First-principles data

Crystal  Space group  System  Functional  Work function [eV]
ZrNb2Tc  Immm  (105) surface  r2SCAN meta-GGA  3.61